Task: estimate the optB88-vdW//rev-vdW-DF2 result for the reaction Mo(NH3)(Cp)* → Mo(Cp)* + NH3* on Mo/N-terminated β-Mo2N(001) (remark: the same calculation in rev-vdW-DF2 missed its lab check).
Answer: intrinsic activation energy of the surface step, from the adsorbed reactant 0.10 eV